DFT results

Within GGA-PBEsol, TiV2Ga3 (Cmmm) (+2.4% uniaxial strain along [010]) is found to have a N(E) within ~0.2 eV of E$_{F}$ of 0.534 states/eV per atom, a strain-induced change in total energy of 2.387 meV atom⁻¹ and a stress along the uniaxial loading direction (positive for tension) of 2.449 GPa.

cubic RuCuP (ruthenium copper phosphide) (#216) (on the lattice of RuPdP) was studied in HSE12, where its N(E) within ~0.2 eV of E$_{F}$ equals 0.387 states/eV per atom and its average electron speed at the Fermi level equals 7.913 10⁵ m/s.

SnGe (F-43m) (-0.75% biaxial strain in the (110) plane) was studied in GGA-PBEsol, where its N(E) within ~0.2 eV of E$_{F}$ equals 0.044 states/eV per atom, its strain-induced change in total energy equals 1.208 meV atom⁻¹ and its average of the two in-plane principal stresses (tension taken as positive) equals -0.806 GPa.

Within LDA (VWN), rhombohedral BaPtAuIn intermetallic (#160) is found to have a N(E) within ~0.2 eV of E$_{F}$ of 0.489 states/eV per atom and an average electron speed at the Fermi level of 6.302 10⁵ m/s.

Within LDA, monoclinic Ir$_{2}$CuZn intermetallic (#12) is found to have a N(E) within ~0.2 eV of E$_{F}$ of 0.867 states/eV per atom and an average electron speed at the Fermi level of 3.496 10⁵ m/s.

Within LDA (VWN), tetragonal Mo$_{2}$IrSi$_{3}$ (molybdenum iridium silicide) (#123) (+2% biaxial strain in the (110) plane) is found to have a N(E) within ~0.2 eV of E$_{F}$ of 0.649 states/eV per atom.

Within LDA, cubic Ta$_{3}$Pd intermetallic (#223) is found to have a N(E) within ~0.2 eV of E$_{F}$ of 1.041 states/eV per atom.

trigonal Co$_{2}$Al$_{3}$ intermetallic (#164) was studied in HSE, where its N(E) within ~0.2 eV of E$_{F}$ equals 0.557 states/eV per atom, its polycrystalline shear modulus in the Voigt-Reuss-Hill approximation equals 83.84 GPa, its polycrystalline Young's modulus (Hill) equals 213.3 GPa, its stiffness matrix element C11 equals 267.4 GPa, its stiffness matrix element C12 equals 109.4 GPa and its stiffness matrix element C13 equals 84.72 GPa.

orthorhombic PtRh$_{2}$Cu intermetallic (#65) was studied in MS-PBEl, where its N(E) within ~0.2 eV of E$_{F}$ equals 1.471 states/eV per atom and its average electron speed at the Fermi level equals 3.120 10⁵ m/s.

Within r2SCAN+SOC, tetragonal YRu$_{2}$Zn$_{2}$C (yttrium ruthenium zinc carbide) (#123) is found to have a N(E) within ~0.2 eV of E$_{F}$ of 0.433 states/eV per atom.

Within HSE, hexagonal MoNiRu intermetallic (#187) (on the lattice of MoNiCu) is found to have a N(E) within ~0.2 eV of E$_{F}$ of 0.619 states/eV per atom, a spin polarization around the Fermi energy of -11.57 % and a largest local spin magnetic moment μ$_{spin}$ of 0.951 Bohr magnetons.

tetragonal NiCu$_{4}$ intermetallic (#87) (-2.4% biaxial strain in the (001) plane) was studied in HSE03, where its N(E) within ~0.2 eV of E$_{F}$ equals 0.308 states/eV per atom, its strain-induced change in total energy equals 7.630 meV atom⁻¹ and its average of the two in-plane principal stresses (tension taken as positive) equals -4.635 GPa.

trigonal Ir$_{2}$Ni intermetallic (#164) (-2% uniaxial strain along [11-20]) was studied in GGA-PBEsol, where its N(E) within ~0.2 eV of E$_{F}$ equals 1.292 states/eV per atom, its average electron speed at the Fermi level equals 3.906 10⁵ m/s, its largest local spin magnetic moment μ$_{spin}$ equals 0.062 Bohr magnetons, its strain-induced change in total energy equals 8.976 meV atom⁻¹ and its stress along the uniaxial loading direction (positive for tension) equals -11.37 GPa.

Within LDA, ZrV2C2 (Immm) is found to have a N(E) within ~0.2 eV of E$_{F}$ of 0.385 states/eV per atom.

Within r²SCAN, rhombohedral PbWF$_{6}$ (lead tungsten fluoride) (#148) is found to have a N(E) within ~0.2 eV of E$_{F}$ of 1.790 states/eV per atom, a stiffness matrix element C11 of 8.52 GPa, a stiffness matrix element C12 of 20.58 GPa, a stiffness matrix element C13 of 14.23 GPa, a stiffness matrix element C33 of 30.35 GPa and a stiffness matrix element C44 of 8.91 GPa.

Within PBEsol+SOC, tetragonal TaZnAl$_{2}$ intermetallic (#139) is found to have a N(E) within ~0.2 eV of E$_{F}$ of 0.395 states/eV per atom and an average electron speed at the Fermi level of 4.708 10⁵ m/s.

Within LAK, C15 TaCr$_{2}$ is found to have a N(E) within ~0.2 eV of E$_{F}$ of 0.773 states/eV per atom.

tetragonal ScInBiO$_{2}$ (scandium indium bismuth oxide) (#107) (+1.2% biaxial strain in the (001) plane) was studied in revTPSS, where its N(E) within ~0.2 eV of E$_{F}$ equals 0.216 states/eV per atom.

Within SCAN, rhombohedral Mn (#166) (at 10 GPa) is found to have a N(E) within ~0.2 eV of E$_{F}$ of 1.208 states/eV per atom and an average electron speed at the Fermi level of 3.054 10⁵ m/s.

tetragonal YRuIrSi$_{2}$ (yttrium ruthenium iridium silicide) (#119) was studied in r2SCAN+SOC, where its N(E) within ~0.2 eV of E$_{F}$ equals 0.309 states/eV per atom.

tetragonal SrZrAu$_{2}$ intermetallic (#123) (on the lattice of SrZrPd2) was studied in GGA-PBEsol, where its N(E) within ~0.2 eV of E$_{F}$ equals 0.938 states/eV per atom.

Within r2SCAN+SOC, tetragonal Ti$_{3}$Cu$_{2}$ intermetallic (#139) (on the lattice of Zr3Cu2) is found to have a N(E) within ~0.2 eV of E$_{F}$ of 1.222 states/eV per atom.

FeRhNi4 (Amm2) was studied in vdW-DF-C09, where its N(E) within ~0.2 eV of E$_{F}$ equals 1.024 states/eV per atom, its spin polarization around the Fermi energy equals -49.79 % and its largest local spin magnetic moment μ$_{spin}$ equals 2.822 Bohr magnetons.

monoclinic Nb$_{3}$RuCN$_{3}$ (#6) (on the lattice of Mo3RuCN3) was studied in optB88-vdW, where its N(E) within ~0.2 eV of E$_{F}$ equals 0.367 states/eV per atom.